First-principles data

Compound	Symmetry	System	Functional	Remark	Heat of formation [eV per atom]	lab value
OsBa2As2	I4/mmm, no. 139	-	MACE-MPA-0 (machine-learned potential)	-	-0.30	-
CoPtMnGe	F-43m, no. 216	-	DFT (PBEsol)	-	-0.17	-
SnGd4PTe2	Imma, no. 74	C2/m site ordering, fraction of unlike pairs = 46%	PET-OMat-S (machine-learned potential)	-	-1.33	-
MnZn6O8	Fm-3m, no. 225	-	DFT-LDA	doubtful: it includes the strain energy of another functional's geometry	-1.68	-
Pt9MnHf2	P4/mmm, no. 123	-	HSE06 hybrid DFT	-	-1.06	-
BiLi3	P63/mmc, no. 194	-	DFT (PBEsol)	-	-0.55	BiLi3 (Fm-3m): formation enthalpy -232.3 kJ/mol
Ba2AlPbS6	P4/mmm	-	MACE-MPA-0 (machine-learned potential)	-	-0.94	-
PtIr3Ba2	C2/m, no. 12	-	r2SCAN meta-GGA	doubtful	-0.33	-
Cu4Ni3Mo	P-4m2, no. 115	-	r2SCAN meta-GGA	doubtful	0.17	-
Ge2SnTe4	C2/m, no. 12	-	r2SCAN meta-GGA	-	-0.06	-
Rb2AsSnH	P21/m	-	DFT (PBEsol)	-	-0.32	-
ZrTaBSn	P3m1, no. 156	-	OFR2	-	-0.53	-
Sr2CuPBi	P21/m	-	DFT (PBEsol)	-	-0.71	-
Pb5GaMg4	P4/mmm, no. 123	-	optB88-vdW	doubtful: it includes the strain energy of another functional's geometry	-0.03	-
Co4PtSi5	P4/m	-	DFT (PBEsol)	-	-0.45	-
ordered Al2S2Te0.5Se0.5	Cm, no. 8	-	PET-MAD-S 1.6+D3(BJ) (machine-learned potential)	-	-1.08	-
Ru2Co4Cu	R3m	-	MACE-MPA-0 (machine-learned potential)	-	0.17	-
Ti2TeSe6	C2/m, no. 12	-	rev-vdW-DF2	-	-0.73	-
C24H20ClNO2S2	P-1, no. 2	-	HSE06+D3(BJ)	doubtful: it includes the strain energy of another functional's geometry	-0.07	-
ordered Na0.5Rb0.5LaO2	P-6m2, no. 187	-	DFT (PBEsol)	-	-2.68	-
Cr4TiC5	R-3m	-	PET-OMat-S (machine-learned potential)	-	-0.08	-
CdHf3C	Cmcm, no. 63	-	HSE06 hybrid DFT	doubtful: it includes the strain energy of another functional's geometry	-0.50	-
Lu2Pt3Pd3	Pmmm	-	r2SCAN meta-GGA	-	-1.03	-
In2CuNaSe4	I-42m, no. 121	-	r2SCAN meta-GGA	-	-0.75	-
La2P	I4/mmm, no. 139	-	MACE-MPA-0 (machine-learned potential)	-	-0.98	-
PtTiSi	Pnma, no. 62	-	rev-vdW-DF2	doubtful: it includes the strain energy of another functional's geometry	-1.00	-
In3AgSb3	I4mm, no. 107	-	HSE06 hybrid DFT	doubtful: it includes the strain energy of another functional's geometry	0.14	-
Al2Mn7	P-3m1, no. 164	-	DFT (PBEsol)	doubtful	-0.15	-
IrAuCs2Cl6	Fm-3m, no. 225	-	SCAN	doubtful: it includes the strain energy of another functional's geometry	-1.22	-
UNa2F8	I4/mmm, no. 139	-	HSE06 hybrid DFT	-	-3.26	-
Fe3Co4Si2	P-3m1	-	r2SCAN meta-GGA	doubtful: it includes the strain energy of another functional's geometry	-0.33	-
PbRhS	P21/c, no. 14	-	DFT (PBEsol)	-	-0.43	-